Simulation summary

| crystal | method | stable charge state at midgap Fermi level [e] |
|---|---|---|
| interstitial Co inside the layer in free-standing monolayer InSe | rev-vdW-DF2 | 0.00 |